First-principles data

At the r²SCAN level, Ti$_{3}$HfP$_{2}$ (space group I4mm) shows an elongation of the equilibrium crystal habit of 1.16, a particle flatness (Wulff model) of 1, an area fraction of the dominant facet family in the Wulff shape of 50.2 %, a weighted surface energy of the Wulff shape of 2.02 J m-2, a formation energy E$_{f}$ of 5 nm NPs of -0.915 eV/atom and a sphericity Ψ of the equilibrium particle shape of 0.95.
According to r2SCAN+rVV10, In$_{3}$Rh$_{3}$Mg (space group R$\bar{3}$m) has an elongation of the equilibrium crystal habit of 1.06, a particle flatness (Wulff model) of 1, a weighted surface energy of the Wulff shape of 1.495 J m-2, a formation energy E$_{f}$ of 5 nm NPs of -0.306 eV/atom and a sphericity Ψ of the equilibrium particle shape of 0.93.
According to r²SCAN, OsRuZr$_{2}$ (space group Fm$\bar{3}$m) has an elongation of the equilibrium crystal habit of 1, a particle flatness (Wulff model) of 1, an area fraction of the dominant facet family in the Wulff shape of 50 %, a weighted surface energy of the Wulff shape of 2.494 J m-2, a formation energy E$_{f}$ of 5 nm NPs of -0.342 eV/atom and a sphericity Ψ of the equilibrium particle shape of 0.96.
According to r²SCAN, ScZr7 (space group Immm) has an elongation of the equilibrium crystal habit of 1.01, a particle flatness (Wulff model) of 1.03, an area fraction of the dominant facet family in the Wulff shape of 23.8 %, a weighted surface energy of the Wulff shape of 1.75 J m-2, a formation energy E$_{f}$ of 5 nm NPs of 0.325 eV/atom and a sphericity Ψ of the equilibrium particle shape of 0.96.
According to r²SCAN, LiFeP (space group P4/nmm) has an elongation of the equilibrium crystal habit of 1, a particle flatness (Wulff model) of 2.42, an area fraction of the dominant facet family in the Wulff shape of 46 %, a weighted surface energy of the Wulff shape of 0.77 J m-2, a formation energy E$_{f}$ of 5 nm NPs of -0.499 eV/atom and a sphericity Ψ of the equilibrium particle shape of 0.82.
According to r2SCAN+rVV10, Li4Ba3As4 (space group Immm) has an elongation of the equilibrium crystal habit of 1.06, a particle flatness (Wulff model) of 1.045, an area fraction of the dominant facet family in the Wulff shape of 28 %, a weighted surface energy of the Wulff shape of 0.75 J m-2, a formation energy E$_{f}$ of 5 nm NPs of -0.986 eV/atom and a sphericity Ψ of the equilibrium particle shape of 0.95.
According to r²SCAN, Sc6N5 (space group C2/m) has an elongation of the equilibrium crystal habit of 1, a particle flatness (Wulff model) of 1, an area fraction of the dominant facet family in the Wulff shape of 67 %, a weighted surface energy of the Wulff shape of 1.37 J m-2, a formation energy E$_{f}$ of 5 nm NPs of -1.842 eV/atom and a sphericity Ψ of the equilibrium particle shape of 0.81.
According to r2SCAN+rVV10, MnMgTe$_{2}$ (space group P$\bar{4}$m2) has an elongation of the equilibrium crystal habit of 1, a particle flatness (Wulff model) of 1.01, an area fraction of the dominant facet family in the Wulff shape of 59 %, a weighted surface energy of the Wulff shape of 0.50 J m-2, a formation energy E$_{f}$ of 5 nm NPs of -0.649 eV/atom and a sphericity Ψ of the equilibrium particle shape of 0.93.
At the r²SCAN level, Sc$_{3}$S$_{4}$ (space group P6$_{3}$/m) shows an elongation of the equilibrium crystal habit of 1.13, a particle flatness (Wulff model) of 1, an area fraction of the dominant facet family in the Wulff shape of 55 %, a weighted surface energy of the Wulff shape of 0.64 J m-2, a formation energy E$_{f}$ of 5 nm NPs of -2.011 eV/atom and a sphericity Ψ of the equilibrium particle shape of 0.93.
At the r²SCAN level, HfSi2O6 (space group C2/c) shows an elongation of the equilibrium crystal habit of 1.229, a particle flatness (Wulff model) of 1.02, an area fraction of the dominant facet family in the Wulff shape of 44 %, a weighted surface energy of the Wulff shape of 1.06 J m-2, a formation energy E$_{f}$ of 5 nm NPs of -3.141 eV/atom and a sphericity Ψ of the equilibrium particle shape of 0.86.
At the r²SCAN level, Sc$_{7}$Sb$_{2}$Te$_{2}$ (space group Imm2) shows an elongation of the equilibrium crystal habit of 1.03, a particle flatness (Wulff model) of 1.149, an area fraction of the dominant facet family in the Wulff shape of 23 %, a weighted surface energy of the Wulff shape of 0.84 J m-2, a formation energy E$_{f}$ of 5 nm NPs of -0.760 eV/atom and a sphericity Ψ of the equilibrium particle shape of 0.95.
At the r²SCAN level, GaZnZr$_{4}$ (space group I422) shows an elongation of the equilibrium crystal habit of 1, a particle flatness (Wulff model) of 1.08, a weighted surface energy of the Wulff shape of 1.78 J m-2, a formation energy E$_{f}$ of 5 nm NPs of -0.079 eV/atom and a sphericity Ψ of the equilibrium particle shape of 0.97.
According to r2SCAN+rVV10, W$_{2}$Ba$_{3}$O$_{9}$ (space group R$\bar{3}$c) has an elongation of the equilibrium crystal habit of 1, a particle flatness (Wulff model) of 1.32, an area fraction of the dominant facet family in the Wulff shape of 67 %, a weighted surface energy of the Wulff shape of 0.68 J m-2, a formation energy E$_{f}$ of 5 nm NPs of -2.895 eV/atom and a sphericity Ψ of the equilibrium particle shape of 0.89.
According to r²SCAN, double perovskite TaLa$_{2}$NaO$_{6}$ has an elongation of the equilibrium crystal habit of 1.113, a particle flatness (Wulff model) of 1.04, an area fraction of the dominant facet family in the Wulff shape of 22 %, a weighted surface energy of the Wulff shape of 1.04 J m-2, a formation energy E$_{f}$ of 5 nm NPs of -3.236 eV/atom and a sphericity Ψ of the equilibrium particle shape of 0.94.
According to r²SCAN, Sr3LaMn2O8 (space group Amm2) has an elongation of the equilibrium crystal habit of 1.02, a particle flatness (Wulff model) of 1.24, an area fraction of the dominant facet family in the Wulff shape of 38 %, a weighted surface energy of the Wulff shape of 1.01 J m-2, a formation energy E$_{f}$ of 5 nm NPs of -2.806 eV/atom and a sphericity Ψ of the equilibrium particle shape of 0.86.
According to r²SCAN, Bi$_{3}$CuLa$_{5}$ (space group P6$_{3}$/mcm) has an elongation of the equilibrium crystal habit of 1.06, a particle flatness (Wulff model) of 1, an area fraction of the dominant facet family in the Wulff shape of 44 %, a weighted surface energy of the Wulff shape of 0.74 J m-2, a formation energy E$_{f}$ of 5 nm NPs of -0.705 eV/atom and a sphericity Ψ of the equilibrium particle shape of 0.95.
At the r2SCAN+rVV10 level, Ga$_{2}$La (space group P6/mmm) shows an elongation of the equilibrium crystal habit of 1, a particle flatness (Wulff model) of 1.07, a weighted surface energy of the Wulff shape of 1.19 J m-2, a formation energy E$_{f}$ of 5 nm NPs of -0.592 eV/atom and a sphericity Ψ of the equilibrium particle shape of 0.91.
According to r²SCAN, ScHf3Si4 (space group Pm) has an elongation of the equilibrium crystal habit of 1.08, a particle flatness (Wulff model) of 1.08, an area fraction of the dominant facet family in the Wulff shape of 34 %, a weighted surface energy of the Wulff shape of 1.70 J m-2, a formation energy E$_{f}$ of 5 nm NPs of -0.610 eV/atom and a sphericity Ψ of the equilibrium particle shape of 0.92.
At the r2SCAN+rVV10 level, Ba3In2 (space group C2/c) shows an elongation of the equilibrium crystal habit of 1.08, a particle flatness (Wulff model) of 1.053, an area fraction of the dominant facet family in the Wulff shape of 33 %, a weighted surface energy of the Wulff shape of 0.55 J m-2, a formation energy E$_{f}$ of 5 nm NPs of -0.327 eV/atom and a sphericity Ψ of the equilibrium particle shape of 0.93.
According to r2SCAN+rVV10, GaMo4Te4Se4 (space group F-43m) has an elongation of the equilibrium crystal habit of 1, a particle flatness (Wulff model) of 1, an area fraction of the dominant facet family in the Wulff shape of 99 %, a weighted surface energy of the Wulff shape of 0.50 J m-2, a formation energy E$_{f}$ of 5 nm NPs of -0.438 eV/atom and a sphericity Ψ of the equilibrium particle shape of 0.809.
At the optB86b-vdW level, ZrTiTe4 (space group P2/m) shows an elongation of the equilibrium crystal habit of 1.01, a particle flatness (Wulff model) of 2.62, an area fraction of the dominant facet family in the Wulff shape of 51 %, a weighted surface energy of the Wulff shape of 0.42 J m-2, a formation energy E$_{f}$ of 5 nm NPs of -0.679 eV/atom and a sphericity Ψ of the equilibrium particle shape of 0.79.
At the r²SCAN level, HfGa$_{2}$O$_{5}$ (space group Cmcm) shows an elongation of the equilibrium crystal habit of 1.08, a particle flatness (Wulff model) of 1.16, an area fraction of the dominant facet family in the Wulff shape of 52 %, a weighted surface energy of the Wulff shape of 1.09 J m-2, a formation energy E$_{f}$ of 5 nm NPs of -2.530 eV/atom and a sphericity Ψ of the equilibrium particle shape of 0.878.
According to r2SCAN+U, β-V$_{2}$Mn$_{2}$O$_{7}$ has an elongation of the equilibrium crystal habit of 1.124, a particle flatness (Wulff model) of 1.17, an area fraction of the dominant facet family in the Wulff shape of 38 %, a weighted surface energy of the Wulff shape of 0.64 J m-2, a formation energy E$_{f}$ of 5 nm NPs of -2.263 eV/atom and a sphericity Ψ of the equilibrium particle shape of 0.91.
According to r2SCAN+rVV10, RbCs$_{2}$As$_{2}$Cl$_{9}$ (space group P$\bar{3}$m1) has an elongation of the equilibrium crystal habit of 1, a particle flatness (Wulff model) of 1.28, an area fraction of the dominant facet family in the Wulff shape of 39 %, a weighted surface energy of the Wulff shape of 0.20 J m-2, a formation energy E$_{f}$ of 5 nm NPs of -1.539 eV/atom and a sphericity Ψ of the equilibrium particle shape of 0.90.
At the r2SCAN+rVV10 level, AlHf$_{2}$Si$_{2}$ (space group Immm) shows an elongation of the equilibrium crystal habit of 1.18, a particle flatness (Wulff model) of 1.115, an area fraction of the dominant facet family in the Wulff shape of 41 %, a weighted surface energy of the Wulff shape of 1.72 J m-2, a formation energy E$_{f}$ of 5 nm NPs of -0.465 eV/atom and a sphericity Ψ of the equilibrium particle shape of 0.94.
According to r2SCAN+rVV10, BiLaSrBaO$_{6}$ (space group P$\bar{1}$) has an elongation of the equilibrium crystal habit of 1.04, a particle flatness (Wulff model) of 1.038, an area fraction of the dominant facet family in the Wulff shape of 15 %, a weighted surface energy of the Wulff shape of 1.11 J m-2, a formation energy E$_{f}$ of 5 nm NPs of -2.508 eV/atom and a sphericity Ψ of the equilibrium particle shape of 0.94.
According to r2SCAN+rVV10, SrIrBe (space group P4/nmm) has an elongation of the equilibrium crystal habit of 1, a particle flatness (Wulff model) of 3.53, an area fraction of the dominant facet family in the Wulff shape of 54 %, a weighted surface energy of the Wulff shape of 0.735 J m-2, a formation energy E$_{f}$ of 5 nm NPs of -0.233 eV/atom and a sphericity Ψ of the equilibrium particle shape of 0.73.
At the r²SCAN level, Sc2TeS (space group R3m) shows an elongation of the equilibrium crystal habit of 1, a particle flatness (Wulff model) of 1.044, a weighted surface energy of the Wulff shape of 0.75 J m-2, a formation energy E$_{f}$ of 5 nm NPs of -1.585 eV/atom and a sphericity Ψ of the equilibrium particle shape of 0.90.
According to r2SCAN+rVV10, Zn$_{3}$CdSe$_{4}$ (space group P$\bar{4}$3m) has an elongation of the equilibrium crystal habit of 1, a particle flatness (Wulff model) of 1, an area fraction of the dominant facet family in the Wulff shape of 96 %, a weighted surface energy of the Wulff shape of 0.521 J m-2, a formation energy E$_{f}$ of 5 nm NPs of -0.686 eV/atom and a sphericity Ψ of the equilibrium particle shape of 0.92.
According to r2SCAN+rVV10, SnBa$_{2}$S$_{4}$ (space group P2$_{1}$/c) has an elongation of the equilibrium crystal habit of 1.41, a particle flatness (Wulff model) of 1.012, an area fraction of the dominant facet family in the Wulff shape of 44 %, a weighted surface energy of the Wulff shape of 0.47 J m-2, a formation energy E$_{f}$ of 5 nm NPs of -1.596 eV/atom and a sphericity Ψ of the equilibrium particle shape of 0.90.
According to r2SCAN+D4, SbTe (space group P$\bar{3}$m1) has an elongation of the equilibrium crystal habit of 1, a particle flatness (Wulff model) of 2.58, an area fraction of the dominant facet family in the Wulff shape of 55 %, a weighted surface energy of the Wulff shape of 0.24 J m-2 and a formation energy E$_{f}$ of 5 nm NPs of -0.026 eV/atom.
At the r2SCAN+rVV10 level, Y$_{5}$Te$_{7}$ (space group C2/m) shows an elongation of the equilibrium crystal habit of 1, a particle flatness (Wulff model) of 1.13, an area fraction of the dominant facet family in the Wulff shape of 44 %, a weighted surface energy of the Wulff shape of 0.577 J m-2, a formation energy E$_{f}$ of 5 nm NPs of -1.494 eV/atom and a sphericity Ψ of the equilibrium particle shape of 0.89.